Calculated properties

rhombohedral MgPb₃S₂Se₂ (R3̄m)
functional: DFT-HSE06
calculated smallest direct gap: 1.081 eV